First-principles data

When FeTaO2Se2 (#10) (-0.75% uniaxial strain along [001]) is calculated with DFT-PBEsol, the V/N is 15.6 Å³/atom.